1. IrLiKCl6 (P312): MACE-MPA-0 (machine-learned potential) ΔEf -1.23 eV atom⁻¹